| crystal | space group | system | theory | remark | electron effective mass [electron masses] |
|---|---|---|---|---|---|
| Pb₃HfTi₂O₉ | Cmm2 | - | GGA-PBEsol | doubtful | 0.92 |
| Al₃As₂Sb | I4̄m2 | - | PBE+D3 | - | 0.12 |
| Sc₃Y₂Al₃N₈ | Cm | -1.6% biaxial strain in the (010) plane | r2SCAN meta-GGA | - | 0.44 |
| ordered Si₀.₅Ge₀.₅O₂ | Pmn2₁ | - | GGA-PBEsol | - | 0.37 |
| InGa3N4 | P3m1 | -2% uniaxial strain along [0001] | mBJ | - | 0.22 |
| K₂SeBr₆ | Fm3̄m | -1% uniaxial strain along [110] | rSCAN | doubtful | 0.35 |
| half-Heusler HfPtGe | - | - | GGA-PBEsol | - | 0.97 |
| InAl₃P₂As₂ | Pm | +1.6% biaxial strain in the (001) plane | MS2 | - | 0.34 |
| ScNbO₄ | P4̄m2 | - | GGA-PBE | doubtful | 0.62 |
| Ta₂O₅ | Cmmm | +1.5% uniaxial strain along [010] | GLLB-SC | doubtful | 0.55 |
| HfGeO₄ | I4₁/a | -1% uniaxial strain along [100] | GGA-PBE | doubtful | 0.72 |
| PbHgS₂ | P3m1 | - | r²SCAN+rVV10 | - | 0.21 |
| BaCaZr2O6 | Pmm2 | - | GGA-PBEsol | - | 0.71 |
| SnSi2C3 | Cm | - | GGA-PBE | - | 0.32 |
| MgCdZn2S4 | P3m1 | -1.5% uniaxial strain along [11-20] | GGA-PBE | - | 0.18 |
| 2H-AgGaO₂ | - | -2.4% biaxial strain in the (0001) plane | GGA-PBE | - | 0.30 |